Computed values

Calculations on Ga1 In1 Na2 Se4 in I-4, no. 82 with DSH yield a computed E_gap of 3.34 eV.

Calculations on Rh5 W1 in P-62m, no. 189 with r2SCAN+SOC yield a computed E_gap of 0.00 eV.